{"compound": "LiTbO2", "space_group": "Pnma", "method": "r²SCAN shifted to the HSE06 gap", "refractive index extrapolated to infinite wavelength": 1.84, "ion-clamped dielectric constant": 3.40, "RI at 589 nm": 1.87, "optical anisotropy Δn in the long-wavelength limit": 0.069, "589 nm birefringence": 0.074, "constringence": 45}
{"compound": "SrPdZnGa2", "space_group": "I-4m2", "method": "r2SCAN", "V/N [Å³/atom]": 20}
{"compound": "BaGaF6", "space_group": "R-3m", "method": "r2SCAN", "remark": "metallic, and in good metals electrons carry most of the heat", "K/G": 4.74, "speed of sound (longitudinal) [km s⁻¹]": 4.06, "transverse speed of sound [km s⁻¹]": 1.65, "mean acoustic wave velocity [km s⁻¹]": 1.87, "Debye temperature (ΘD) [K]": 230, "minimum lattice contribution to the thermal conductivity [W/(m·K)]": 0.70}
{"compound": "SrPt4B", "space_group": "P6/mmm", "method": "r2SCAN", "density ρ [g/cm3]": 14.6}
{"compound": "CaCu2Si8O20", "space_group": "P-421c", "method": "r²SCAN+SOC", "VB spin splitting [meV]": 0.00, "CB spin splitting [meV]": 0.00}
{"compound": "Ba2Mn2P2N", "space_group": "C2/m", "method": "r2SCAN", "G-modulus [GPa]": 36.2, "elastic modulus [GPa]": 89.0, "Poisson ratio": 0.23, "density ρ [g/cm3]": 5.12, "bulk modulus [GPa]": 55.1, "elastic anisotropy index Aᵁ": 0.54}
{"compound": "C11H16N4O", "space_group": "P-1", "method": "r²SCAN+rVV10", "principal component of the electric field gradient at the oxygen site [×10²¹ V/m²]": -16.7, "oxygen electric field gradient (EFG) asymmetry parameter": 0.93, "magnitude of the O quadrupole coupling constant [MHz]": 10.3, "highest pure quadrupole resonance frequency of oxygen [MHz]": 2.76}
{"compound": "Ca2ZnSn2", "space_group": "C2/m", "method": "r2SCAN", "number of electrons in occupied 3d states per Zn atom": 10, "mean energy of the filled zinc 3d states measured from the Fermi level [eV]": -7.93, "number of electrons in occupied 5s states per Sn atom": 1.7, "mean energy of the filled tin 5s states measured from the Fermi level [eV]": -7.74, "number of electrons in occupied 5p states per Sn atom": 3.9, "mean energy of the filled tin 5p states measured from the Fermi level [eV]": -2.55}